MgZn5Te2Se4 (Cm) / r2SCAN / heat of formation -0.80 eV/atom
Na$_2$PbCdCl$_6$ (R3) / vdW-DF-cx / effective mass of electrons 0.85 m0
ZrFeRhGa (F$\bar{4}$3m), -0.75% isotropic strain within the (001) plane / HSE06 (remark: doubtful) / calculated minimum direct energy gap 0.813 eV
Mg2In3GaO8 (R-3m), -3.6% biaxial strain in the (11-20) plane / MACE-MPA-0 (machine-learned potential) / cell volume per atom 12.1 Å³ per atom
In$_3$BN$_2$As$_2$ (Cm) / HSE06 / cell volume per atom 18.0 Å³ per atom
ordered Cs$_{0.5}$Rb$_{0.5}$CuBr$_{0.5}$Cl$_{1.5}$ (Cm) / PET-MAD-S 1.6 (machine-learned potential) / cell volume per atom 28.3 Å³ per atom
NbMnCoGa (F$\bar{4}$3m) / PBEsol / average DOS within approximately ±0.4 eV of the Fermi level 0.596 states/eV per atom / highest Gamma-point phonon wavenumber of the calculated cell 284.7 cm^-1
TaMoRhPt (Pmmm) / HSE06 (remark: doubtful: it includes the strain energy of another functional's geometry) / heat of formation -0.58 eV/atom
KLuO$_2$ (P6$_3$/mmc) / LDA / Debye temperature Θ$_D$ from the average sound velocity 402.6 K
HfZrSn (P4/nmm) / PBEsol / lowest q = 0 optical phonon frequency ν$_{opt}$ (minus sign if imaginary) 77.83 cm^-1
InGa3As2Sb2 (R3m) / PBEsol / lowest q = 0 optical phonon frequency ν$_{opt}$ (minus sign if imaginary) 35.50 cm^-1
HfTaAlC (P-6m2) / PBEsol / cell volume per atom 15.0 Å³ per atom
CoGa$_2$Se$_4$ (I$\bar{4}$2m), -1.5% isotropic strain within the (001) plane / HSE06 / net spin moment 0.00 μ_B/atom
Sn$_3$Cd$_2$HgTe$_6$ (P3m1) / PET-MAD-S 1.6 (machine-learned potential) (remark: without LO-TO splitting) / highest-frequency Γ mode without LO–TO splitting 155 cm^-1
ordered CdS$_{0.5}$Te$_{0.5}$ (P$\bar{4}$m2), under uniaxial strain of +3.6% in the [100] direction / Stillinger-Weber (force field) / E$_{strain}$ 7.346 meV/atom / uniaxial normal stress (compression negative) 2.296 GPa
Ta₂MoCN₂ (Ama2, no. 40) / PBEsol (remark: without LO-TO splitting) / highest-frequency Γ mode without LO–TO splitting 750 cm^-1
ordered Sn$_{0.25}$Si$_{0.75}$O$_2$ (Pmmm) / r2SCAN (remark: without LO-TO splitting) / highest-frequency Γ mode without LO–TO splitting 970 cm^-1
wurtzite-derived Mg$_2$SbN$_3$ (Cmc2$_1$) / r²SCAN+D3(BJ) / ε$_∞$ (isotropic average) 4.957 / polarization-averaged long-wavelength refractive index 2.226
ordered Mg$_{0.5}$Cd$_{0.25}$Zn$_{0.25}$Se (Cm) / MACE-MPA-0 (machine-learned potential) / Hill-averaged shear modulus G$_H$ 17.45 GPa / Hill Young's modulus E$_H$ 46.43 GPa / Poisson's ratio from the Hill-averaged bulk and shear moduli 0.331 / isotropic aggregate V$_P$ 4.071 km/s / transverse elastic wave velocity in the polycrystal 2.047 km/s / Debye temperature Θ$_D$ from the average sound velocity 227.7 K
Cs$_2$TlVSe$_4$ (I$\bar{4}$2m) / MACE-MPA-0 (machine-learned potential) / stiffness matrix element C11 27.07 GPa / stiffness matrix element C12 6.25 GPa / stiffness matrix element C13 3.39 GPa / stiffness matrix element C33 36.21 GPa / stiffness matrix element C44 -11.44 GPa
ordered W$_{0.75}$Mo$_{0.25}$Si$_2$ (P4/mmm) / optB88-vdW / average DOS within approximately ±0.4 eV of the Fermi level 0.115 states/eV per atom
Mg$_4$LaSi$_3$ (P4/mmm) / PET-MAD-S 1.6 (machine-learned potential) / cell volume per atom 21.3 Å³ per atom
wolframite-type NiMoO4 (P2/c), -2.4% uniaxial strain along [100] / PET-OMat-S (machine-learned potential) (remark: not the ground state) / E$_{strain}$ 2.984 meV/atom / uniaxial normal stress (compression negative) -3.636 GPa
Sc5AlN6 (Pmmm) / vdW-DF3-opt1 / cell volume per atom 10.8 Å³ per atom